Calculated properties

## LiZn (P4$_{2}$/mmc)
PBEsol results
formation energy: -0.15 eV/atom

## InMg$_{10}$Tl (C2)
PET-MAD-S 1.6 (machine-learned potential) results
formation energy: -0.04 eV/atom